{"compound": "monoclinic HfO2(-111) fluorinated to 18.3 F atoms/nm²", "system": "surface Hf atom (bonded to 4 F and 4 O; 2.3 Å below the adsorbate-free surface's top heavy atom) beside intact adsorbed AlMe2Cl, coverage 0.76 per nm²", "method": "PBEsol ΔSCF on r2SCAN+rVV10 geometries", "remark": "its lab check passed, but had no case like this; the surface is metastable, as it has a lower form; its calibration, in a metal, may not carry over; a bond of the surface opens; less sure, as electrons probably drifted into a level that the hole pulls down; less sure for a transition metal in a compound", "Hf 4f7/2 binding energy (referenced to the vacuum level of the adsorbate-free surface, calibrated to one measured line) [eV]": 24.44}